interstitial oxygen near the interface between amorphous ZrO₂ and the underlying amorphous Al₂O₃, 3.2 Å into the amorphous ZrO2 from interface 2, bonded to 2 O at charge +2, bonded to 3 Zr at charge -2
functional: TASK
remark: one site in one model; the same calculation in HSE06 missed its lab check
(0/-2) charge transition level above the VBM of amorphous ZrO₂: 1.10 eV